DFT results

Formula & System & Theory & Remark & Result \\
\hline
clean, 2×1-reconstructed (001) face of silicon & band of the Ge-H stretch of GeH bonded to Ge and two Si (one mode per cell) at the reacting site after the step SiH2Cl2(g) → SiHCl2* + H* (at the two atoms of one dimer (bare Ge and bare Ge)), 2.4 nm² per periodic cell & GGA-PBEsol & the product may have lower forms & mean length of the stretching bonds 1.547 Å \\
β-Si3N4(0001) with 6.0 NH2 and 6.0 NH per nm² & band of the N-H stretch of hydrogen-bonded NH2 bonded to two Si (the lower in wavenumber of 2 such; one mode per cell) at the reacting site after the step N-H* + MoF6 → N-MoF5* + HF, 1.5 nm² cell & r2SCAN+rVV10 & the product may have lower forms & mean length of the stretching bonds 1.049 Å; Cartesian force constant between the bond's two atoms (along the bond) 28.6 eV/Å²; hydrogen-bond length from H to N 1.95 Å \\
α-cristobalite SiO2(101) with a single-silanol density of 4.9 nm⁻² & band of the O-H stretch of OH bonded to Si (3 modes per cell) at the reacting site before the step O-H* + MoOCl4 → O-MoOCl3* + HCl, 1.6 nm² per periodic cell & GGA-PBEsol & - & mean length of the stretching bonds 0.979 Å \\
Ge(100)-(2×1), with one H on each dimer atom & band of the symmetric Hf-Cl stretch of Cl bonded to Hf (one mode per cell) at the reacting site after the step Ge-H* + HfCl4 → Ge-HfCl3* + HCl, 1.3 nm² cell & r2SCAN+rVV10 & the product may have lower forms & mean length of the stretching bonds 2.305 Å; Cartesian force constant between the bond's two atoms (along the bond) 16.0 eV/Å² \\